First-principles data

| crystal | space group | theory | ΔH$_{f}$ [eV atom⁻¹] |
|---|---|---|---|
| InN$_{4}$Sc$_{2}$Y | I$\bar{4}$m2 | PET-OMat-S (machine-learned potential) | -1.31 |
| AsBi$_{3}$Ca$_{2}$Mg$_{4}$ | P3m1 | DFT-PBEsol | -0.64 |